First-principles data

With PBE0-D3(BJ), we obtain for the gas-phase reaction Ag(hfac)(CO) → Ag(hfac) + CO (hfac: hexafluoroacetylacetonato) an Ag-C bond length to the leaving ligand in the reactant of 1.986 angstrom, a total Wiberg-Mayer bond order to the leaving ligand of 0.61, a k_rel (relaxed force constant) of the bond undergoing dissociation of 161 N/m, a Bader fragment charge of the leaving ligand before dissociation of 0.03 e and a D_e to unrelaxed fragments of 115 kJ/mol.